Computed values

GGA-PBEsol run on Pd2AuBi (Fm-3m), (110) surface, 9.3 Å film finished: γ_surf = 0.86 J m⁻²
r2SCAN+SOC run on Pt9AgCu2 (P4/mmm, #123) finished: electronic density of states near the Fermi level (within about 0.4 eV) = 0.839 states/eV per atom
CAM-B3LYP run on Y5ScN6 (C2/m, #12), In substitutional on Y (InY) (site 3 of 3), sublattice concentration 1/15 finished: calculated largest energy gap near the Fermi level = 4.120 eV, calculated HOMO-LUMO gap = 4.120 eV
PET-OMat-S (machine-learned potential) run on ordered Hf0.5Ti0.5N (C2/m, #12) (remark: without LO-TO splitting) finished: ω_max(Γ) = 598 cm-1
HSE06 hybrid DFT run on CoNiCu (P4mm, #99) (remark: doubtful: it includes the strain energy of another functional's geometry) finished: heat of formation = 0.04 eV atom⁻¹
HSE06 hybrid DFT run on Ta8Co (I4/mmm, #139) finished: calculated band gap = 0.00 eV
r2SCAN meta-GGA run on LaScAgGa (F-43m, #216), neutral Ag vacancy (VAg), 32-atom cell, μi = μi(pure element) finished: formation energy = 0.61 eV
BEEF-vdW run on Ru5Ni (R32, #155) (remark: doubtful: it includes the strain energy of another functional's geometry) finished: heat of formation = 0.07 eV atom⁻¹